Computed values

zinc-blende GaAs (space group F-43m), Ga on As's site next to interstitial H, charge 0, spin 1/2, about Cs symmetry, nucleus: As with 4 Ga at 2.43 to 2.46 Å, 3.87 Å from the atom with the most spin / HSE06 / ⁷⁵As nuclear quadrupole coupling constant: 17.3 MHz / nuclear quadrupole coupling asymmetry η: 0.04 / atomic spin population (Voronoi partitioning): 0.062 electrons / s-orbital spin population in the atom's PAW sphere: 0.002 electrons / spin-up minus spin-down p occupation in the atom's PAW sphere: 0.033 electrons / d-orbital spin population in the atom's PAW sphere: 0.001 electrons